{"compound": "orthorhombic Y₂SiO₅", "space_group": "Pnma", "measured": "Y2SiO5 (monoclinic C, C2/c): refractive index 1.8 (single crystal)", "method": "r²SCAN", "onset energy of strong light absorption (abs. coeff. 10/μm) [eV]": 5.911, "spectral reflectance at 589 nm [%]": 7.966, "589 nm refractive index": 1.786, "imaginary refractive index (589 nm)": 0.000, "193 nm refractive index": 2.307, "imaginary refractive index (193 nm)": 0.242}
{"compound": "tetragonal SbVO₄", "space_group": "I4₁/a", "method": "r²SCAN", "onset energy of strong light absorption (abs. coeff. 10/μm) [eV]": 1.478, "spectral reflectance at 589 nm [%]": 25.72, "589 nm refractive index": 2.853, "193 nm refractive index": 2.443, "imaginary refractive index (193 nm)": 1.674}
{"compound": "orthorhombic La₄TiZrO₁₀", "space_group": "Amm2", "method": "r²SCAN", "onset energy of strong light absorption (abs. coeff. 10/μm) [eV]": 3.854, "spectral reflectance at 589 nm [%]": 12.84, "589 nm refractive index": 2.116, "imaginary refractive index (589 nm)": 0.000, "193 nm refractive index": 2.320, "imaginary refractive index (193 nm)": 1.142}
{"compound": "orthorhombic CaAgSb", "space_group": "Pnma", "method": "MVS", "onset energy of strong light absorption (abs. coeff. 10/μm) [eV]": 1.955, "spectral reflectance at 589 nm [%]": 42.12, "589 nm refractive index": 4.530, "imaginary refractive index (589 nm)": 0.852, "193 nm refractive index": 1.389, "imaginary refractive index (193 nm)": 1.668}
{"compound": "α-SeO₂", "measured": "refractive index 1.76 (at 589 nm)", "method": "HSE06+D3(BJ)", "onset energy of strong light absorption (abs. coeff. 10/μm) [eV]": 5.436, "spectral reflectance at 589 nm [%]": 11.34, "589 nm refractive index": 2.016, "imaginary refractive index (589 nm)": 0.000, "193 nm refractive index": 2.772, "imaginary refractive index (193 nm)": 1.183}
{"compound": "orthorhombic BaSr₃O₈", "space_group": "Pmm2", "system": "+1.12% shear, axes [001] and [100]", "method": "evGW0@r²SCAN", "onset energy of strong light absorption (abs. coeff. 10/μm) [eV]": 7.218, "spectral reflectance at 589 nm [%]": 5.258, "589 nm refractive index": 1.595, "imaginary refractive index (589 nm)": 0.000, "193 nm refractive index": 1.793, "imaginary refractive index (193 nm)": 0.124}
{"compound": "tetragonal LaBi₂O₄Cl", "space_group": "P4/mmm", "system": "biaxial ε∥ = +0.5%, (001) plane", "method": "r²SCAN", "onset energy of strong light absorption (abs. coeff. 10/μm) [eV]": 3.784, "spectral reflectance at 589 nm [%]": 18.00, "589 nm refractive index": 2.473, "imaginary refractive index (589 nm)": 0.039, "193 nm refractive index": 2.501, "imaginary refractive index (193 nm)": 1.810}
{"compound": "hexagonal Cd₃S₂Se", "space_group": "P6₃mc", "system": "under an applied pressure of 2 GPa", "method": "HSE", "onset energy of strong light absorption (abs. coeff. 10/μm) [eV]": 3.514, "spectral reflectance at 589 nm [%]": 19.66, "589 nm refractive index": 2.585, "imaginary refractive index (589 nm)": 0.135, "193 nm refractive index": 2.439, "imaginary refractive index (193 nm)": 1.333}